Simulation summary

At the DFT (PBE) level, the tetragonal TiHfCN(110) surface in P4/mmm (slab thickness = 6.8 Å) shows a mean distance to the nearest neighbour of 2.164 Å, a distance between the film's outermost nuclei of 4.589 Å and a shortest distance between two atoms of 2.040 Å.

According to DFT (PBEsol), the (101) surface of LaMn2Ge2 in I4/mmm (7.5 Å film) has a mean distance to the nearest neighbour of 2.505 Å, a distance between the film's outermost nuclei of 6.360 Å and a shortest distance between two atoms of 2.350 Å.

At the DFT (PBEsol) level, the tetragonal CrTiHfN3(110) surface in I4mm (slab thickness = 8.6 Å) shows a mean distance to the nearest neighbour of 2.020 Å, a distance between the film's outermost nuclei of 6.630 Å and a shortest distance between two atoms of 1.929 Å.

According to DFT (PBEsol), the monoclinic Fe2GaN(100) surface in P21 (slab thickness = 12.2 Å) has a mean distance to the nearest neighbour of 1.936 Å, a distance between the film's outermost nuclei of 12.26 Å and a shortest distance between two atoms of 1.767 Å.

At the r2SCAN meta-GGA level, the cubic Mg2Ge(311) surface (slab thickness = 13.4 Å) shows a mean distance to the nearest neighbour of 2.643 Å, a distance between the film's outermost nuclei of 12.07 Å and a shortest distance between two atoms of 2.495 Å.

According to DFT (PBEsol), the (10-10) surface of NbMo2 in P-3m1 (7.9 Å film) (remark: doubtful: the cells may differ in a second way, such as a distortion that only some of them made, so their differences needn't come from the stated change) has a mean distance to the nearest neighbour of 2.531 Å, a distance between the film's outermost nuclei of 5.944 Å and a shortest distance between two atoms of 2.499 Å.

According to r2SCAN meta-GGA, the fcc Ac(110) surface (slab thickness = 5.9 Å) has a mean distance to the nearest neighbour of 3.880 Å, a distance between the film's outermost nuclei of 3.830 Å and a shortest distance between two atoms of 3.830 Å.

According to DFT (PBEsol), the orthorhombic ordered NiGe0.5Si0.5(100) surface in Pmn21 (slab thickness = 6.7 Å) has a mean distance to the nearest neighbour of 2.276 Å, a distance between the film's outermost nuclei of 5.165 Å and a shortest distance between two atoms of 2.229 Å.

According to DFT (PBEsol), the orthorhombic Fe2SiP(010) surface in Pmc21 (slab thickness = 11.8 Å) (remark: doubtful) has a mean distance to the nearest neighbour of 2.194 Å, a distance between the film's outermost nuclei of 10.85 Å and a shortest distance between two atoms of 2.113 Å.

At the DFT (PBEsol) level, the tetragonal Sc2Ni2In(100) surface in P4/mbm (slab thickness = 10.6 Å) shows a mean distance to the nearest neighbour of 2.574 Å, a distance between the film's outermost nuclei of 9.196 Å and a shortest distance between two atoms of 2.488 Å.

According to DFT (PBEsol), the rhombohedral TaSiC2(11-20) surface in R3m (slab thickness = 9.6 Å) has a mean distance to the nearest neighbour of 1.909 Å, a distance between the film's outermost nuclei of 8.183 Å and a shortest distance between two atoms of 1.809 Å.

According to PBE+D3(BJ), a 2D slab of monoclinic W2MoS3Se3 in Cm (2 monolayers) has a mean distance to the nearest neighbour of 2.446 Å, a height between the outermost atoms of 9.705 Å and a mean spacing of the layers of 6.261 Å.

At the DFT-LDA level, the tetragonal ordered W0.5Mo0.5Si2(110) surface in P4/mmm (slab thickness = 9.0 Å) shows a mean distance to the nearest neighbour of 2.513 Å, a distance between the film's outermost nuclei of 6.849 Å and a shortest distance between two atoms of 2.484 Å.

According to DFT (PBE), the tetragonal MgIn(101) surface in P4/mmm (slab thickness = 13.1 Å) has a mean distance to the nearest neighbour of 3.173 Å, a distance between the film's outermost nuclei of 10.59 Å and a shortest distance between two atoms of 3.160 Å.

At the DFT (PBE) level, the tetragonal Sr2HfSnO6(100) surface in I4/m (slab thickness = 5.8 Å) shows a mean distance to the nearest neighbour of 2.102 Å, a distance between the film's outermost nuclei of 4.948 Å and a shortest distance between two atoms of 1.933 Å.

According to DFT (PBEsol), the cubic Ti(110) surface in Fm-3m (slab thickness = 5.7 Å) has a mean distance to the nearest neighbour of 2.695 Å, a distance between the film's outermost nuclei of 4.050 Å and a shortest distance between two atoms of 2.695 Å.